Calculated properties

B3 ZnO by GW (G0W0 from PBEsol) -> calculated band gap 1.74 eV [experiment: band gap 3.27 eV (zinc blende)]
AlGaP<sub>2</sub> (space group P3m1), (11-20) surface plane, 7.8 Å film by PBE -> electron affinity 3.78 eV